Q: What does r2SCAN meta-GGA give for the (221) surface of Mo<sub>13</sub>V<sub>2</sub> (space group P-1)?
A: The work function is 4.54 eV.

Task: estimate the r2SCAN meta-GGA result for the (116) surface of AlZn<sub>3</sub>Pt<sub>4</sub> (space group I4/mmm).
Answer: work function 4.75 eV

Task: estimate the r2SCAN meta-GGA result for the (111) surface of PtFe<sub>5</sub> (space group Cmmm).
Answer: work function 4.09 eV

Q: What does r2SCAN meta-GGA give for the (011) surface of Zn<sub>3</sub>Gd (space group Pnma)?
A: The work function is 3.61 eV.

Task: estimate the r2SCAN meta-GGA result for the (311) surface of Ti2Ni21B6 (space group Fm-3m) (no spin).
Answer: work function 4.86 eV

Q: What does r2SCAN meta-GGA give for the (210) surface of epsilon-dititanium nitride?
A: The work function is 3.92 eV.

Task: estimate the r2SCAN meta-GGA result for the (001) surface of Ruddlesden-Popper Sr3Mo2O7 (space group I4/mmm).
Answer: work function 1.58 eV

Task: estimate the r2SCAN+rVV10 result for the (110) surface of RhRuSc<sub>2</sub> (space group Fm-3m).
Answer: work function 4.16 eV

Task: estimate the DFT (PBEsol) result for the (10-12) surface of Bi<sub>3</sub>CuLa<sub>5</sub> (space group P6<sub>3</sub>/mcm).
Answer: work function 3.16 eV

Q: What does r2SCAN meta-GGA give for the (31-1) surface of V<sub>2</sub>Ta<sub>2</sub>C<sub>3</sub> (space group C2/m)?
A: The work function is 3.93 eV.

Task: estimate the r2SCAN meta-GGA result for the (110) surface of BiAg<sub>3</sub>Se<sub>4</sub> (space group C2/m).
Answer: work function 5.33 eV

Task: estimate the r2SCAN meta-GGA result for the (610) surface of AlPt<sub>2</sub> (space group Pmma).
Answer: work function 5.17 eV

Task: estimate the r2SCAN+rVV10 result for the (201) surface of Sc<sub>4</sub>As<sub>3</sub>Se (space group Cmmm).
Answer: work function 3.71 eV

Q: What does r2SCAN meta-GGA give for the (112) surface of HfNb2Mo (space group Immm)?
A: The work function is 4.48 eV.

Task: estimate the r2SCAN meta-GGA result for the (001) surface of Ru<sub>3</sub>Nb<sub>2</sub>Ta (space group Pmma).
Answer: work function 4.47 eV

Q: What does r2SCAN meta-GGA give for the (11-22) surface of Ta5Si3N (space group P63/mcm)?
A: The work function is 4.26 eV.